SnPb2SeTe2 (P-3m1)
functional: DFT-PBEsol
mean atomic volume: 30.9 Å3/atom

ZrTiSi4 (Amm2)
functional: PET-OMat-S (machine-learned potential)
mean atomic volume: 15.6 Å3/atom

HfGeSn2O8 (Immm, No. 71)
functional: MACE-MPA-0 (machine-learned potential)
mean atomic volume: 11.9 Å3/atom

HfTaN2 (P-6m2, No. 187)
functional: DFT-PBEsol
mean atomic volume: 10.8 Å3/atom